Calculated properties

According to LAK on r²SCAN geometries, an O atom (bonded to 2 Ga and 2 Zn; to 2 Ga and 1 Zn without the defect; 3.77 Å from the defect) at interstitial H (charge -1; as a hydroxyl; nearest metals Zn at 2.3 Å, Zn at 2.4 Å, Ga at 2.6 Å, In at 2.6 Å and In at 3.0 Å) in a-InGaZnO (In:Ga:Zn = 1:3:2) (remark: such values missed their lab check; a learned potential made the glass; metals trap two of the electrons, and in HSE06 such forms are almost never as stable as charge +1) has a quadrupole coupling C_Q of ¹⁷O of -3.16 MHz. According to ωB97M-V//ωB97X-D3(BJ), gas-phase ligand exchange between CuI and SiCl$_4$ to form CuCl and SiCl$_3$I has a Eckart tunneling factor at the highest transition state (100 °C) of 1, a Eckart tunneling factor at the highest transition state (200 °C) of 1, a Eckart tunneling factor at the highest transition state (300 °C) of 1 and a Eckart tunneling factor at the highest transition state (400 °C) of 1. According to ωB97M-V/SMD//B3LYP-D4, the combined attack of HF and H$_3$O⁺ on an In(NH$_2$)$_2$(NH$_3$)-NHIn(NH$_2$)$_2$(NH$_3$) cluster representing InN with In–N bond rupture in aqueous medium (direct reaction with 1 molar preassociated etchant, no adduct formed, 3 added explicit waters, not the lowest path identified) (remark: this method missed its lab check; the metal has fewer neighbors than in many solids, so may react far more easily than its film; the metal may hold too few waters; ωB97M-V's barriers on metals are below measured ones; forms with a further bridge, which can be much lower, were left out) has a Gibbs energy barrier at 25 °C (largest rise from the reactants or any minimum reached first) of 89.8 kJ/mol. According to DFT-HSE06, Al on Y's site next to Ge on Y's site in cubic Y2O3 (space group Ia-3) (in its lowest form at each charge) (remark: not checked against measurements) has a lowest principal value of the elastic dipole (positive if it expands the crystal) (charge -1, Fermi level at the valence band top) of -9.7 eV, a middle principal value of the elastic dipole (positive if it expands the crystal) (charge -1, Fermi level at the valence band top) of -6.2 eV and a highest principal value of the elastic dipole (positive if it expands the crystal) (charge -1, Fermi level at the valence band top) of -3.5 eV. At the HSE06 on r²SCAN geometries level, an O atom (bonded to 1 In and 3 Zn; 2.93 Å from the defect) at an O vacancy (charge +2; the missing O was bonded to 1 In and 3 Zn; nearest metals Zn at 2.0 Å, Zn at 2.1 Å, Zn at 2.5 Å, In at 2.8 Å and In at 2.9 Å) in non-crystalline In-Zn oxide of metal composition In:Zn = 1:2 (remark: such values missed their lab check; a learned potential made the glass; includes a lasting rearrangement of the glass) shows a quadrupole coupling C_Q of ¹⁷O of -2.55 MHz. According to DFT-HSE06, Bi replacing B in c-BN (remark: spin-orbit coupling matters here, and is left out; not converged with the cell's size; the host's gap may be too narrow) has a transition level above valence band (+2/+1) of 2.73 eV, a transition level below conduction band (+2/+1) of 3.06 eV, a transition level above valence band (+1/0) of 3.96 eV and a transition level below conduction band (+1/0) of 1.83 eV. According to r²SCAN+rVV10, a shorted capacitor of polar (Pca21) Hf0.5Zr0.5O2 (111) between Ru(0001) electrodes (6 cation planes thick, ordered alloy, hcp Ru strained to fit the film, abrupt single-domain model, polarization counted from cubic fluorite, with Sn in place of all the outermost cations at its top interface, polarized toward the top interface, at the interface that the polarization points away from) (remark: not checked against measurements) has an areal density of contacts from the film's Hf to the electrode's Ru of 15.5 per nm², a shortest length of contacts from the film's Hf to the electrode's Ru of 3.01 Å and a mean length of contacts from the film's Hf to the electrode's Ru of 3.43 Å. According to PBEsol ΔSCF on r²SCAN+rVV10 geometries, a surface Mo atom (bonded to 10 Mo, and to 2 C of the adsorbate; 0.1 Å below the adsorbate-free surface's top heavy atom) beside intact adsorbed Cr(CO)6 on bare Mo(110) (coverage 0.89 per nm²) (remark: its lab check passed, but had no case like this) has a core-level Mo 3d5/2 binding energy (from the Fermi level, calibrated to one measured line) of 227.47 eV and a core-level Mo 3d5/2 binding-energy shift (relative to the substrate's own line) of -0.43 eV. At the DFT-r2SCAN level, an O atom (bonded to 3 Ga; to 1 In and 3 Ga without the defect; 2.92 Å from the defect) at an O vacancy (charge +2; the missing O was bonded to 2 In and 1 Ga; nearest metals In at 2.1 Å, In at 2.4 Å, Ga at 2.8 Å, Ga at 3.1 Å and Zn at 3.3 Å) in a-InGaZnO (In:Ga:Zn = 2:3:1) (remark: not checked against measurements; a learned potential made the glass; includes a lasting rearrangement of the glass; without the cell's charged background, about 0.2 eV higher per unit of positive charge; with the core hole its sign may differ) shows an initial-state O 1s binding-energy shift (relative to its element's mean in the defect-free film) of 0.37 eV and an initial-state O 1s binding-energy shift (relative to the same atom without the defect) of -0.14 eV. According to DFT-HSE06, a B–Ga defect pair (B$_{\mathrm{C}}$–Ga$_{\mathrm{Si}}$) in 4H-SiC (4H polytype, charge -1, spin 1/2, on the hexagonal site of Si and the quasi-cubic site of C, about Cs symmetry, nucleus: Si with 3 C at 1.89 to 1.90 Å and 1 B at 1.91 Å, 1.91 Å from the atom with the most spin) has a net spin on the atom (in its Voronoi cell) of 0.012 electrons, a net s spin on the atom (in its PAW sphere) of -0.002 electrons, a net p spin on the atom (in its PAW sphere) of -0.004 electrons and a net d spin on the atom (in its PAW sphere) of 0.008 electrons. At the B3LYP-D4/C-PCM level, the intermediate in the aqueous cleavage of the Si-C bond of SiF3-CH2CH2SiH3 (a cluster model of SiC or SiCO) by F⁻ (3 further explicit waters, etchant at 1 mol/L, associative path; at this point: adduct) shows a Si-C distance (bond to the leaving group) of 1.904 Å, a Si-O distance (new bond) of 2.074 Å and an angle between the new bond and the bond to the leaving group of 179 degrees. According to PBEsol ΔSCF on r²SCAN+rVV10 geometries, a surface Hf atom (bonded to 6 O, and to F of the adsorbate; 1.3 Å below the adsorbate-free surface's top heavy atom) beside reacted CF2 (split into CF (on Hf and O) and F (on Hf)) on HfO$_2$(-111) (monoclinic, clean surface) (adsorption density 0.76 nm⁻²) (remark: its lab check passed, but had no case like this; other products may be lower; less sure for a transition metal in a compound) has a core-level Hf 4f7/2 binding-energy shift (relative to the substrate's own line) of -0.12 eV. According to r²SCAN on HSE06 geometries, Pt on Si's site next to Se on Si's site in diamond cubic Si (space group Fd-3m) (charge 0, spin 1, about C3v symmetry, nucleus: Si with 4 Si at 2.35 to 2.36 Å, 6.0 Å from the atom with the most spin, mean of 3 alike) (remark: the ground state is unsure; sensitive to the k-mesh; the isotropic part lacks core polarization) has an isotropic ²⁹Si hyperfine coupling a of -5.91 MHz and an axial ²⁹Si hyperfine coupling b (A∥ = a + 2b) of -0.97 MHz. According to RPBE, a Bi–S defect pair (Bi$_{\mathrm{Ge}}$–S$_{\mathrm{Ge}}$) in Ge (experimental lattice constants, q = +1, C_3v point group) has a mean distance from S to 3 Ge neighbours (for the defect's S, 64-site cell, one k-point) of 2.415 Å. According to optB88-vdW//rev-vdW-DF2, the reaction Si2Cl6* → SiCl2SiCl3* + Cl* on Si-terminated PtSi(011) (axes b < a < c) precovered with 5.7 Cl per nm² (slab area 1.58 × 10⁻¹⁴ cm² per cell) (remark: the same calculation in rev-vdW-DF2 missed its lab check on clean surfaces' barriers; the surface itself rearranges; DFT didn't follow the whole path; it binds differently on the clean surface) has an energy of the transition state less that on the clean surface, both relative to the gas of 1.82 eV. At the RPBE//rev-vdW-DF2 level, the splitting of surface-bound SiH$_3$Cl into adsorbed SiH$_3$ and one chlorine adatom on the silicon-terminated (112) face of tetragonal WSi$_2$ precovered with 16.9 fluorine atoms per square nanometer (slab area 1.24 × 10⁻¹⁴ cm² per cell) (remark: the surface itself rearranges; the layer rearranges into a higher form than its reference, and a lower one may exist; the layer has a lower arrangement that the search missed; may include a further rebuilding of the surface) shows a reverse activation barrier from the separately adsorbed products of 3.46 eV.